Computed values

Calculations on tetragonal (P42/nmc) Hf0.5Zr0.5O2 with Al on 3.12% of the cation sites and P on 3.12% of the cation sites (stress-free, one quasi-random Hf15Zr15AlPO64 cell) with r²SCAN+rVV10 (remark: the tetragonal cell is distorted, and is tetragonal only on average) yield an effective coordination number of Al of 4.8, a mean bond length of Al of 1.892 Å, an effective coordination number of Hf of 6.3, a mean bond length of Hf of 2.122 Å, an effective coordination number of Zr of 6.6 and a mean bond length of Zr of 2.141 Å.

With r²SCAN+rVV10, we obtain for Al₀.₆₇Sc₀.₃₃N in the zinc blende structure with As on 2.08% of anion sites (fully relaxed, single Al₃₂Sc₁₆N₄₇As SQS) an effective coordination number of Al of 3.9, a mean bond length of Al of 1.912 Å, an effective coordination number of Sc of 4.0, a mean bond length of Sc of 2.081 Å, an effective coordination number of N of 3.8 and a mean bond length of N of 1.951 Å.